Computed values

With r²SCAN+rVV10, we obtain for RbAuI3 (space group C2/m) a me* of 0.24 m_e. In experiments on YSi (Cmcm), the density is 4.53 g/cm³ (X-ray). With r2SCAN, we obtain for CrB-type YSi (space group Cmcm) a ρ_calc of 4.47 g/cc, an energy above the convex hull of competing phases of -77 meV atom⁻¹, a cohesive energy Ec of 5.29 eV atom⁻¹ and a DOS at EF of 0.48 per eV per atom. With r2SCAN, we obtain for Ge3SeS2 (space group Cmc21) a calculated min. direct gap of 1.18 eV. Calculations on La4Ge3 (space group I-43d) with r²SCAN+rVV10 yield an enthalpy of formation of -0.98 eV atom⁻¹.